Al(C2H5)3* + CuCl* -> Al(C2H5)3Cl* + Cu* on Al/Cu-terminated θ CuAl2 (101)
functional: RPBE//rev-vdW-DF2
remark: the path's real top is probably higher; only an estimate, as no saddle converged
activation barrier from the separately adsorbed reactants: 0.87 eV

adsorbed Ir(acac)3 → adsorbed Ir(CH3C(O)CC(CH3)O)(acac)2 + adsorbed H on Ir(211) pre-covered by H at 5.5 nm⁻², 1.82 nm² cell, acac: acetylacetonate
functional: harmonic transition-state theory on optB88-vdW//rev-vdW-DF2
remark: the same calculation in rev-vdW-DF2 missed its lab check on clean surfaces' barriers; may be too fast, as any rise to the separated fragments isn't counted
log10 of the forward rate constant in s⁻¹ (200 °C): 4.2
log10 of the forward rate constant in s⁻¹ (300 °C): 5.9
log10 of the forward rate constant in s⁻¹ (400 °C): 7.0

zircon-type HfSiO4, Hf-site Ti paired with Si-site P, charge 0, C2v symmetry, local vibrational mode: the highest of 2
functional: r²SCAN
remark: its lab check passed, but had no case like this; may lie within the host's longitudinal optical band
harmonic wavenumber: 1137 cm-1

Si0.5Ge0.5(100)-(2×1), with one H on each dimer atom, Si atom (in Cl3Si; bonded to 3 Cl, and to Si of the surface) of the adsorbed product of the step Si-H* + SiCl4 → Si-SiCl3* + HCl, coverage 0.82 per nm²
functional: r2SCAN ΔSCF on r2SCAN+rVV10 geometries
remark: its lab check passed, but had no case like this; one random arrangement of the alloy; the product may have lower forms
core-level Si 2p3/2 binding energy (from the vacuum level of the adsorbate-free surface, calibrated to one measured line): 106.96 eV
core-level Si 2p3/2 binding-energy shift (relative to the substrate's own line): 3.01 eV
initial-state part of the Si 2p3/2 shift (relative to the substrate's own line): 2.00 eV
final-state (screening) part of the Si 2p3/2 shift (relative to the substrate's own line): 1.01 eV

clean β-Si3N4(0001) slab, Si atom (in C4H9Si; bonded to 4 C) of reacted SiMe4 (split into C4H9Si (on Si) and 3 × H (on N)), θ = 0.67 nm⁻²
functional: HSE06 ΔSCF on r2SCAN+rVV10 geometries
remark: not checked against measurements; the surface is metastable, as it has a lower form; other products may be lower
core-level Si 2p3/2 binding-energy shift (relative to Si bonded to 4 C in gaseous SiMe4): 0.47 eV

GaInZnO4 in R3m, In-site Mn, ordered structure, charge state +1, 3 unpaired electrons, phonon-carrier scattering neglected, defect concentration 1×10²⁰ cm⁻³, directionally averaged
functional: r2SCAN + T-matrix and Boltzmann transport
remark: this method missed its lab check on dopants that give free carriers; the defect's scattering is probably a little low; leaves out scattering by the defect's spin or reorientation; the change in the bonds probably reaches beyond the atoms calculated; the real, disordered material conducts heat much less well
lattice thermal conductivity at 200 K: 35.8 W/(m K)
lattice thermal conductivity at 400 K: 15.5 W/(m K)
lattice thermal conductivity at 600 K: 9.87 W/(m K)

gaseous Mg(OH)(acac), name: (acetylacetonato)(hydroxo)magnesium
functional: CCSD(T)//ωB97X-D3(BJ)
remark: not checked against measurements
vertical ionization energy: 9.03 eV
adiabatic ionization energy: 8.58 eV
adiabatic electron affinity: 0.33 eV
anion vertical detachment energy: 0.59 eV

α-Al2O3 in R-3c, interstitial Pt atom, q = +4
functional: r²SCAN
remark: such values missed their lab check; metastable, as the same atoms form a lower defect
initial-state O 1s binding-energy shift from the perfect crystal (mean over 6 atoms 2.0 Å from the defect's centre): 3.57 eV
initial-state O 1s binding-energy shift from the perfect crystal (one atom 3.3 Å from the defect's centre): 1.65 eV

amorphous ZrO2 on amorphous Al2O3, O atom (bonded to 3 Al at 1.74 to 1.85 Å; 2.4 Å from the defect's centre; 3.0 Å into the amorphous Al2O3 from the interface) at an O vacancy (charge 0; 2.0 Å into the amorphous Al2O3 from the interface) in a stack
functional: HSE06 ΔSCF
remark: atoms' shifts narrowly missed their lab check; one small model of the interface; includes this model's interface dipole
core-level O 1s binding-energy shift (relative to the mean line inside the amorphous ZrO2 without the defect): 0.84 eV

ZnTe (F-43m) with Cl on 6.25% of the Te sites (1.1×10²¹ cm⁻³), periodic array of neutral dopants, at the undoped r2SCAN+rVV10 lattice, no spin-orbit coupling
functional: TASK on r2SCAN geometries
remark: not checked against measurements
shift on doping of the lowest level into which the conduction band edge splits: -0.402 eV
spectral weight of the lowest level into which the conduction band edge splits: 83 %
shift on doping of the second-lowest level into which the conduction band edge splits: 0.752 eV
spectral weight of the second-lowest level into which the conduction band edge splits: 11 %

gaseous ZnMe2(NMe3), name: dimethyl(trimethylamine)zinc
functional: binary-encounter-Bethe (BEB) theory on G0W0 levels//ωB97X-D3(BJ)
remark: this method missed its lab check
peak total electron-impact ionization cross section: 21.2 Å²

AlN (P63mc) with Se on 6.25% of the N sites (3.0×10²¹ cm⁻³), periodic array of neutral dopants, at the undoped r2SCAN lattice, no spin-orbit coupling
functional: r²SCAN
remark: not checked against measurements; the structure may be peculiar to so small a cell
shift of the valence band edge on doping (aligned at the host's cores): 0.056 eV
spectral weight kept by the valence band edge: 89 %
share of the valence band edge on Se: 11 %
spin splitting of the valence band edge (minority minus majority): 0.024 eV

HfZrO4 in Pc, Zn on Hf's site, polar orthorhombic phase, Hf and Zr in alternate (001) planes, charge -1, spin 1/2, about C1 symmetry, nucleus: Zn with 6 O at 2.09 to 2.26 Å, part of the defect, 2.09 Å from the atom with the most spin
functional: HSE06
remark: this charge is never the stable one
net spin on the atom (in its Voronoi cell): -0.003 electrons
net s spin on the atom (in its PAW sphere): -0.004 electrons
net p spin on the atom (in its PAW sphere): -0.004 electrons
net d spin on the atom (in its PAW sphere): 0.004 electrons

near-interfacial O_i defect in an a-Al2O3/a-InGa3Zn2O8 stack, 4.4 Å into amorphous InGa3Zn2O8 from interface 1, bonded to 1 In + 2 O at charge +2 and to 1 Ga + 1 In + 1 Zn at charge -2
functional: HSE06
remark: one site in one model; its depth differs with its charge; this method missed its lab check
transition level above valence band of amorphous Al2O3 (+1/0): 0.98 eV
transition level below conduction band of amorphous Al2O3 (+1/0): 4.45 eV

interstitial H in amorphous In2O3 (in cells of 150 atoms), EF − E_CBM = 0, Δμ = 0 with respect to ½H2
functional: HISS
remark: a learned potential made the glass; not checked against measurements
standard deviation over samples of the formation energy at the most stable site (charge +1): 0.13 eV
standard deviation over samples of the formation energy at the most stable site (charge -1, counting only the hydride at -1): 0.26 eV

Ru(0001) with 1 ML of H in fcc sites, Ta atom (in C16H40N4Ta, which has no bond to the surface; bonded to 4 N) of reacted Ta(NtBu)(NEt2)3 (turned into C16H40N4Ta (with H from the slab, with no bond to the surface)), θ = 0.63 nm⁻²
functional: r2SCAN on r2SCAN+rVV10 geometries
remark: other products may be lower; a charge-transfer final state, so the main line may lie higher
Bader charge of Ta (with the core hole, counting its charge): 2.02 e
adsorbate's gain of Bader electrons with the core hole (which overstates the charge transfer): 0.73

Si–N bond cleavage by aqueous HF2⁻ in the silicon nitride cluster model Si(NH2)3-NH2, 1 M etchant, 2 more waters treated explicitly, associative channel, distinct from the lowest-lying path found
functional: LC-ωPBE-D3(BJ)/SMD//B3LYP-D4
remark: this method missed its lab check; ωB97M-V's Si-N barriers are far below those from measured etch rates
Gibbs energy barrier at 25 °C (largest rise from the reactants or any minimum reached first): 47.3 kJ/mol

bare Pd(111), ordered monolayer of the thiol C12H26S (R-SH → RS* + ½ H2, R = dodecyl)
functional: BEEF-vdW on rev-vdW-DF2 geometries
remark: this kind of calculation missed its lab check; r2SCAN+rVV10's magnetism here may be an artefact
packing density with the lowest energy per molecule (out of 3.81, 4.36 and 5.09): 3.81 molecules/nm²

zinc-blende GaAs in F-43m, Na on Ga's site, net spin 0 μB at charge 0 and 1 μB at charge -1
functional: DD-r2SCAN
remark: the spin is unsure; may be a broken-symmetry spin state; such values missed their lab check
effective phonon energy (charge 0, along the 0/-1 configuration coordinate): 8 meV
relaxation energy (charge -1, from the geometry of charge 0): 0.17 eV
Huang Rhys factor (charge -1, from the geometry of charge 0): 16
effective phonon energy (charge -1, along the 0/-1 configuration coordinate): 10 meV
emission width at 0 K (electron capture at charge 0): 0.07 eV

dissociation of adsorbed SiCl3N(CH3)2 into adsorbed N(CH3)2 and SiCl3 on Ni/Si-terminated NiSi(010) (lattice parameters b < a < c)
functional: rev-vdW-DF2
remark: this method missed its lab check; a lower path, on which other bonds change too, may exist; only an estimate, as no saddle converged
activation barrier from the adsorbed reactant: 0.30 eV
energy of the transition state relative to the gas-phase reactant: -0.37 eV

rutile (TiO2), O vacancy paired with Ti-site Mg, charge -1, spin 1/2, about C1 symmetry, nucleus: Ti with 6 O at 1.88 to 2.02 Å, 2.93 Å from the atom with the most spin
functional: DD-PBE0 on HSE06 geometries
remark: hardly checked against measurements for such a metal; the orbital term is left out, and may be large
axial ⁴⁷Ti hyperfine coupling b (A∥ = a + 2b): -1.21 MHz

alpha-quartz SiO2 in P3221, Si-site Hf paired with Si-site Al, charge 0, spin 1/2, about C1 symmetry, nucleus: O with 1 Al at 1.79 Å and 1 Hf at 2.01 Å, with the most spin
functional: r2SCAN on HSE06 geometries
remark: HSE06, which gave the structure, may spread the hole too far; in a test radical the isotropic part was over 25% off the all-electron value
isotropic ¹⁷O hyperfine coupling a: -74.2 MHz
axial ¹⁷O hyperfine coupling b (A∥ = a + 2b): -90.2 MHz

polar orthorhombic (Pca21) ZrO2 with N on 3.12% of the anion sites and compensating vacancies on 1.56% of the O sites, clamped to the polar phase's (001) plane at 0% biaxial strain, in its own lowest orientation, Zr32O61N2 cell
functional: r2SCAN+rVV10
effective coordination number of Zr: 6.7
mean bond length of Zr: 2.146 Å
effective coordination number of O: 3.4
mean bond length of O: 2.146 Å
effective coordination number of N: 3.8
mean bond length of N: 2.138 Å

non-crystalline In-Ga oxide of metal composition In:Ga = 1:5, O atom (bonded to 3 Ga; 3.97 Å from the defect) at an O vacancy holding two H (charge +2; as one H on metal and a hydroxyl; the missing O was bonded to 3 Ga; nearest metals Ga at 1.9 Å, Ga at 1.9 Å, Ga at 3.1 Å, Ga at 3.8 Å and Ga at 3.9 Å)
functional: r²SCAN
remark: such values missed their lab check; a learned potential made the glass
quadrupole coupling C_Q of ¹⁷O: 6.91 MHz
field-gradient asymmetry η: 0.18